compound	space group	case	functional	mean outward shift of the defect site's first shell of neighbours [Å]	largest shift of a host atom [Å]
Pb3ZrTi2O9	Pm	neutral Zr-on-Pb antisite (4-fold site), 30-atom cell	PBEsol	0.035	0.846